DFT results

compound & symmetry & theory & remark & energy of mixing from Si2GeO6 and GeC2O6 in the C222 structure [meV/atom] \\
\hline
SiGeCO6 & P2 & GGA-PBEsol & doubtful: it includes the strain energy of another functional's geometry & -25.99 \\